When W2IrPt in Pmm2 (+2% uniaxial strain along [010]) is calculated with PBEsol, the volume is 15.0 Å³/atom.